| compound | symmetry | system | method | remark | result |
|---|---|---|---|---|---|
| gas-phase MgClI fragmenting into MgCl and atomic iodine | - | - | CCSD(T)//ωB97X-D3(BJ) | not checked against measurements | D_0 3.36 eV |
| [Ce(C2H3O2)(H2O)7]2+ in water | - | tricapped trigonal prismatic, doublet, ligand bound by 2 carboxyl O; ligand, in any protonation state: acetate | ωB97M-V/SMD//B3LYP-D4 with 12 explicit outer waters | - | net IAO charge on the outer-sphere waters 0.44 e |
| polar orthorhombic (Pca21) HfO2 with Y on 6.25% of the cation sites and Nb on 6.25% of the cation sites | - | (001) film at -2% biaxial strain, one quasi-random Hf28Y2Nb2O64 cell, single domain, axis 1 the long one and 3 along the polarization as counted from fluorite | r²SCAN+rVV10 | not checked against measurements | piezoelectric stress coefficient e33 -0.82 C m⁻²; piezoelectric stress coefficient e31 -0.95 C m⁻²; piezoelectric stress coefficient e32 -1.52 C m⁻²; piezoelectric stress coefficient e15 -0.03 C m⁻²; piezoelectric stress coefficient e24 0.84 C m⁻² |
| gas-phase ion-pair formation e⁻ + AlMe(NMe2)2 → Al(NMe2)2⁺ + CH3⁻ + e⁻ | - | - | PBE0-D3(BJ)//ωB97X-D3(BJ) | not checked against measurements | thermodynamic threshold energy at 0 K 9.90 eV |
| H2F3⁻-induced Si–Si cleavage of Si(SiH3)(OH)2-SiH3 in water (cluster model for Si) | - | 3 further explicit waters, etchant at 1 mol/L, associative path | LC-ωPBE-D3(BJ)/SMD//B3LYP-D4 | this method missed its lab check; the change with temperature is unreliable | log10 of the Eyring rate constant per bond (s⁻¹) at 80 °C and 1 M etchant 0.6 |
| gaseous Al(MeCp)I2 | - | - | PBE0-D3(BJ) | - | electric dipole moment 4.39 D; HOMO energy level -6.80 eV; calculated ε_LUMO − ε_HOMO 5.43 eV; zero-point vibrational energy 299.8 kJ mol⁻¹; S_m° (T = 298 K) 456 J/(mol K) |
| dissociative (e,2e) reaction of gas-phase TaFCl leading to neutral TaF and the Cl⁺ ion | - | - | PBE0-D3(BJ)//ωB97X-D3(BJ) | not checked against measurements; a ground state's spin is unsure | thermodynamic threshold energy at 0 K 18.14 eV |
| C | Fd-3m | Ag on C's site, in its lowest form at each charge | HSE06 | the spin is unsure | shift of the defect formation energy on -1.5% hydrostatic volume change, q = +1, Fermi level pinned at the valence band maximum 589 meV; shift of the defect formation energy on +1.5% hydrostatic volume change, q = +1, Fermi level pinned at the valence band maximum -574 meV; change in defect formation energy at -2% biaxial strain in the (001) plane, most favorable orientation, charge state +1, Fermi level at the VBM 1457 meV; change in defect formation energy at +2% biaxial strain in the (001) plane, most favorable orientation, charge state +1, Fermi level at the VBM -1178 meV; E_form(ε = -1%) − E_form(ε = 0), uniaxial σ ∥ [110], q = +1, E_F = E_V, lowest-energy orientation 326 meV; E_form(ε = +1%) − E_form(ε = 0), uniaxial σ ∥ [110], q = +1, E_F = E_V, lowest-energy orientation -324 meV |
| gas-phase reaction of CpNi(η³-C3H5) with BH3 to give CpNiH and BH2CH2CHCH2 | - | - | PBE0-D3(BJ)//ωB97X-D3(BJ) | not checked against measurements | H(TS) − ΣH(isolated starting reactants) at 298 K for step 1 of 2 on the singlet path 5.4 kJ mol⁻¹ |
| BiIn | P4/nmm | r2SCAN structure | LAK + Boltzmann transport with a constant mean free path | the same calculation in r2SCAN missed its lab check; without dispersion, so weakly bound layers or chains may lie too far apart; the mean Hall coefficient's sign depends on the scattering that is assumed | ordinary R_H (B ∥ a, B → 0, 295 K) 2.21 ×10⁻¹⁰ m³/C; ordinary Hall coefficient R_0 in the low-field limit (T = 295 K, H ∥ c, negative for electrons) 9.80 ×10⁻¹⁰ m³/C; directional mean of the ordinary Hall coefficient for ω_cτ ≪ 1 at 295 K (R_H < 0 for electrons) 4.75 ×10⁻¹⁰ m³/C |
| RhSi | P21/c | r2SCAN structure, axes a < b < c | PBEsol | - | ρλ product (constant mean free path, from the direction-averaged conductivity) 92.6 ×10⁻¹⁶ Ω m² |
| a-Na2Si2O5 | - | reaction Si-O + H2O → Si-OH + H-O of one molecule with one Si-O bond, at one 1.67 Å bond picked for a low product, with the attacked Si bonded to 4 O, and the leaving O to 2 Si and 1 Na at angles of 92° and 150° to the bond | r²SCAN+rVV10 | this method missed its lab check on reaction energies; a learned potential made the glass; other bonds change too; the search is unsure in glasses with a metal | Δ_rG at 25 °C and gas partial pressures of 1 bar each -0.87 eV; Δ_rG at 400 °C and gas partial pressures of 1 bar each -0.22 eV; Δ_rG at 900 °C and gas partial pressures of 1 bar each 0.60 eV |
| amorphous In-Ga oxide (In:Ga = 1:1) | - | O atom (bonded to 2 In and 2 Ga; 3.50 Å from the defect) at an O vacancy holding one H (charge +1; as H on metal; the missing O was bonded to 3 In and 1 Ga; nearest metals Ga at 1.8 Å, In at 2.3 Å, In at 2.4 Å, Ga at 3.2 Å and In at 3.3 Å) | HSE06 on r²SCAN geometries | such values missed their lab check; a learned potential made the glass | ¹⁷O NMR quadrupolar coupling parameter C_Q 4.09 MHz |
| bixbyite In2O3 | Ia-3 | Fe on In's site, on the In site with 6 O neighbours at a mean 2.18 Å, net spin 3 μB at charge +2 and 4 μB at charge +1, in a metastable form at charge +1 | HSE06 + one-dimensional multiphonon theory | a lower electronic state was found; the carrier changes its orbital on the way; from an extrapolated curve; other routes probably dominate; depends on where the coupling is taken; such values missed their lab check badly, and real capture can be far faster | direct multiphonon electron capture cross-section at 300 K, charge state +2 1.3e-17 cm²; direct multiphonon electron capture cross-section at 150 K, charge state +2 3.7e-18 cm²; direct multiphonon electron capture cross-section at 450 K, charge state +2 4.3e-17 cm²; C_n (300 K, direct multiphonon capture, defect charge q = +2 before capture) 3.2e-10 cm³/s; activation energy of the electron capture cross-section near 300 K, charge state +2 0.07 eV |
| isolated neutral Ge–Rb atom pair | - | lowest electronic state found, spin-unrestricted | scalar-relativistic r²SCAN | - | expectation value of S² at a separation of 0.3 Å 0.75; expectation value of S² at a separation of 0.35 Å 0.76; expectation value of S² at a separation of 0.4 Å 0.75; expectation value of S² at a separation of 0.45 Å 0.75; expectation value of S² at a separation of 0.5 Å 3.76; expectation value of S² at a separation of 0.6 Å 3.76 |
| wurtzite GaN with Zn on 16.7% of the cation sites and Nb on 8.33% of the cation sites | - | stress-free, one quasi-random Ga36Zn8Nb4N48 cell, single domain | PBEsol | the same calculation in r2SCAN+rVV10 missed its lab check | piezoelectric charge coefficient (d33) 3.9 pm/V; piezoelectric charge coefficient (d31) -1.7 pm/V; piezoelectric charge coefficient (d15) -3.0 pm/V; piezoelectric strain coefficient d33,f of a laterally clamped film, along c 2.78 pm/V |
| reaction Mo(N(CH3)2)* + H* → Mo* + HN(CH3)2* on Mo(110) | - | - | harmonic transition-state theory on rev-vdW-DF2 | this method missed its lab check on barriers; the saddle is only one stage's, and another may be higher; DFT didn't follow the whole path | log10 of the forward rate constant in site⁻¹ s⁻¹ at 200 °C and unit coverages 0.4; log10 of the forward rate constant in site⁻¹ s⁻¹ at 300 °C and unit coverages 2.8; log10 of the forward rate constant in site⁻¹ s⁻¹ at 400 °C and unit coverages 4.4; log10 of the reverse reaction rate per site in s⁻¹ at unit coverages and 300 °C 9.0 |
| Si2W | - | step along [1-10] on the (110) surface, C11b structure, unreconstructed, one layer high, from the vicinal (2 2 -1) surface with terraces 15.6 Å wide, lowest-energy edge termination in PBEsol at midway chemical potentials, whose least coordinated atom is Si with 5 neighbours, with 1 more Si atom per period than the crystal and its terraces would have | LDA on rescaled PBEsol geometries | the same calculation in r2SCAN+rVV10 missed its lab check; not converged with the slab's thickness or the k-mesh; the unreconstructed terrace may be unstable against steps | step energy per repeat unit at the midpoint of the pure-element chemical potential limits -78 meV; step energy per unit length at chemical potentials midway between the pure-element limits -17.2 meV/Å; formation energy per step period at the chemical potential of elemental tungsten 246 meV; formation energy per step period at the chemical potential of elemental silicon -402 meV |
| a single Mo adatom on one layer of pseudomorphic W on Ru(0001) | - | - | r²SCAN+rVV10 | this method missed its lab check on metal adatoms; the added element's arrangement is assumed | adatom adsorption energy, E_ads = E(slab+atom) − E(slab) − E(atom) -5.324 eV |
| [PtCl(OH)(H2O)2](aq) | - | square planar, singlet | ωB97M-V/SMD//B3LYP-D4 with no outer waters | - | highest occupied molecular orbital (HOMO) energy -8.951 eV; lowest virtual orbital energy ε_L (possibly a diffuse state) 0.668 eV; solvation free energy (continuum model) -124.9 kJ mol⁻¹; dipole moment 9.77 D |
| the gas-phase ion-pair formation e⁻ + PdOCl → PdCl⁺ + O⁻ + e⁻ | - | - | B2GP-PLYP-D3(BJ)//ωB97X-D3(BJ) | not checked against measurements | thermodynamic threshold energy at 0 K 10.84 eV |
| Sb-doped polar orthorhombic HfO2 (Pca2₁) with Sb on 18.8% of cation sites and charge-compensating vacancies on 4.69% of O sites | - | stress-free, one quasi-random Hf26Sb6O61 cell, single domain, axis 1 the long one and 3 along the polarization as counted from fluorite | LDA | not checked against measurements | stiffness coefficient C11 315 GPa; stiffness coefficient C22 316 GPa; stiffness coefficient C33 323 GPa; stiffness coefficient C23 117 GPa; stiffness coefficient C13 100 GPa; stiffness coefficient C12 123 GPa |
| rearranged form of amorphous Al2O3 with OH, after adsorbing 5.4 HCl per nm² | - | reaction HCl(g) → HCl(surface, split or whole), 1.11 nm² cell | r²SCAN+rVV10 | not checked against measurements; a rebuilt layer, which a real surface needn't reach; one patch of a glass that a learned potential made | avg. reaction energy, zero to current coverage -1.07 eV; incremental reaction energy, averaged from 3.6 per nm² up to this coverage -0.73 eV |
| aqueous conversion of [Ti(C4H3O5)(OH)(H2O)2] (distorted octahedral, singlet, ligand bound by 1 alcohol O and 2 carboxyl O) to [Ti(C4H4O5)(OH)2(H2O)] (trigonal bipyramidal, singlet, ligand bound by 1 alcohol O and 1 carboxyl O, protonated at carboxyl O) | - | balanced by liquid water; ligand, in any protonation state: L-malate | LC-ωPBE-D3(BJ)/SMD//B3LYP-D4 with no outer waters | not checked against measurements | Gibbs energy change under standard-state conditions at 25 °C 11.8 kJ mol⁻¹ |
| the aqueous reaction CH3C(O)OOH + Si(OH)3(CH2SiH3) → CH3COOH + Si(OH)3(OCH2SiH3) | - | undissociated molecules at 1 mol/L in pure water, no explicit solvent | PBE0-D3(BJ)/SMD//B3LYP-D4 | checked against only a few measurements | reaction Gibbs energy Δ_rG at 25 °C -300.4 kJ mol⁻¹ |
| NH2/NH-terminated amorphous Si3N4 (4.3 NH2/nm², 4.3 NH/nm²) | - | reaction [C4H10N]H* + RuO4 → [C4H10N]ORuO2(OH)* at a full inhibitor layer of butylamine (bound by BuNH2 → C4H11N*; 1.7 per nm²), 1.16 nm² cell | r²SCAN+rVV10 | not checked against measurements; its edge-sharing tetrahedra may be unusually reactive; one patch of a glass that a learned potential made; the slab has a lower form | transition-state energy relative to the separated reactants -0.28 eV; reaction energy to the adsorbed products, relative to the separated reactants -2.32 eV |
| W(110) (clean surface) | - | reaction Hf(NO3)4 → HfN4O12* (with its ring open) at a full inhibitor layer of bis(dimethylamino)dimethylsilane (bound by SiMe2(NMe2)2 → SiC4H12N* + C2H6N*; 1.3 per nm²), 1.48 nm² cell, gas at 10 Pa | transition-state theory on r²SCAN+rVV10 | not checked against measurements; a product has no bond to the surface, and might desorb; other bonds change too; with estimated vibrations | common logarithm of the rate coefficient for the reverse process (per second) at 250 °C -59.5 |
| diamond cubic Si | - | defect pair of platinum on a lattice site and boron on a lattice site, charge 0, spin 1/2, about C3v symmetry, nucleus: Si with 1 B at 2.07 Å and 3 Si at 2.38 to 2.40 Å, 2.07 Å from the atom with the most spin, mean of 3 alike | r²SCAN on HSE06 geometries | - | Voronoi atomic spin population ρ 0.009 electrons |
| gas-phase reaction GeBr4 + HF → GeFBr3 + HBr | - | - | transition-state theory on ωB97M(2)//PBE0-D3(BJ) | not checked against measurements; the barrier from the reactants' complex may be much higher | base-10 logarithm of the per-molecule reaction rate in s⁻¹ at 200 °C and p(co-reactant) = 100 Pa -10.6; base-10 logarithm of the per-molecule reaction rate in s⁻¹ at 300 °C and p(co-reactant) = 100 Pa -8.1; base-10 logarithm of the per-molecule reaction rate in s⁻¹ at 400 °C and p(co-reactant) = 100 Pa -6.4 |
| Au5Ca | F-43m | r2SCAN structure | r²SCAN + spin-orbit coupling + Boltzmann transport with a constant relaxation time | the same calculation in r2SCAN missed its lab check on Hall coefficients for a constant mean free path | low-field ordinary Hall constant at 295 K (positive if hole-like) -5.50 ×10⁻¹⁰ m³/C |
| HfO2(-111) (monoclinic, fluorinated surface, 18.3 F/nm²) | - | reaction Hf* + 4 F* + H2(g) → Hf vacancy + HfHF3(g) + HF(g) at a top Hf atom (originally bonded to already come out onto the surface, 6.3 Å from its site, and has 6 F), in a rebuilt form of the surface, 1.31 nm² cell | r²SCAN+rVV10 | this method missed its lab check on which materials etch; the surface has many rebuilt forms, and lower ones may exist; the surface is metastable, as it has a lower form | total reaction energy per atom removed 5.01 eV |
| surface reaction CH3CO* → CH2CO* + H* on the Si-terminated IrSi(011) surface (axes b < a < c) | - | - | r²SCAN+rVV10//rev-vdW-DF2 | the same calculation in rev-vdW-DF2 missed its lab check | forward barrier E_a,fwd, referenced to the adsorbed reactant 1.05 eV |